V3C (C2221) was studied in r²SCAN, where its K0 equals 228 GPa.
AlCdCuTe3 (Cm) was studied in HSE, where its HSE06 maximum zone-center phonon frequency without the non-analytical term correction equals 330 cm-1, its maximum IR mode intensity calculated with HSE06 equals 308 km/mol per formula unit, its ΣI_IR/V (all modes, HSE06) equals 5.85 km/mol per Å³ and its fraction of the total IR intensity in the strongest line (HSE06) equals 29 %.
Within HSE, Na2Cu5Si4O14 (P-1) is found to have a HSE06 maximum zone-center phonon frequency without the non-analytical term correction of 1037 cm-1, a Raman scattering efficiency of the strongest peak above 50 cm⁻¹ (HSE06) of 19.1 10⁻⁹ per cm and steradian, a HSE06 Raman efficiency summed over all non-longitudinal modes above 50 cm⁻¹ of 129.0 10⁻⁹ per cm and steradian and an area of the dominant Raman line normalised to that of the whole spectrum, from the HSE06 hybrid functional of 15 %.
InTeBr (P21/c) was studied in AMSET (on r2SCAN's bands), where its μn (photodiode) equals 12.5 cm²/Vs and its hole drift mobility in the photodiode equals 11.3 cm²/Vs.
Within r2SCAN+rVV10, the (11-20) surface of CdGa4As4Se (R3m) is found to have an IP of 5.32 eV.
Within HSE, Al2GeO5 (Pnnm) is found to have an average volume per atom of 11.3 Å3/atom.
Within GGA-PBEsol, Sr2CaUO6 (P21/c) (temperature: 300) is found to have a κL along the c axis at 300 K from the phonon BTE with PBEsol of 2.60 W/m-K.
Within r²SCAN, ZrSc2O5 (Cmc21) is found to have a computed band gap Eg of 4.97 eV.
Bi6CoO12 (P-1) was studied in Slack's formula on r2SCAN's elastic constants, where its Slack-model lattice thermal conductivity κL at 300 K equals 1.1 W/m-K.
V2Ti2AlN3 (P63/mmc) (wavelength: 633, thickness: 10) was studied in GGA-PBEsol, where its smallest principal plasma frequency ħω_p equals 1.75 eV, its intermediate principal plasma energy normalized to the largest equals 1, its R at 633 nm equals 58 %, its plasmonic quality factor −ε1/ε2 at 633 nm equals 0.00, its CIE L* equals 83 and its a* (redness/greenness) equals -5.
CuLaBaS3 (Pnma) was studied in HSE, where its κL along a at 300 K (HSE06, BTE) equals 1.71 W/m-K, its lattice thermal conductivity along the b axis at 300 K from the Boltzmann transport equation with HSE06 equals 2.28 W/m-K, its BTE-predicted c-direction phonon thermal conductivity κph at 300 K in HSE06 equals 1.61 W/m-K, its phonon MFP at 50% of cumulative κL at 300 K from the HSE06 Boltzmann transport equation equals 25.3 nm, its average isotopically pure lattice thermal conductivity at 300 K (BTE, HSE06) equals 1.87 W/m-K and its τ_4ph⁻¹/τ_tot⁻¹ for heat-carrying phonons at T = 300 K (HSE06, Boltzmann equation) equals 5.8 %.
NaSb (P21/c) (temperature: 300, mass of: Na, mass: 1.0) was studied in Boltzmann equation in r2SCAN, with Na's mass set to 1, where its κl,avg (300 K, BTE, r2SCAN, mass of one element modified) equals 1.53 W/m-K, its lattice thermal conductivity along the most conductive direction at 300 K (BTE, r2SCAN, atomic mass of one element changed) equals 2.35 W/m-K, its r2SCAN BTE phonon thermal conductivity κph in the direction of poorest heat conduction at 300 K, with one element assigned a different mass equals 1.07 W/m-K, its r2SCAN-BTE phonon thermal conductivity anisotropy factor (highest/lowest direction) at 300 K after changing the atomic mass of one element equals 2.19, its direction-averaged κL at 300 K without isotope scattering (r2SCAN phonon BTE, modified atomic mass for one element) equals 1.54 W/m-K and its mean relative phonon linewidth at 300 K (BTE, r2SCAN, one element's mass changed) equals 7.89 %.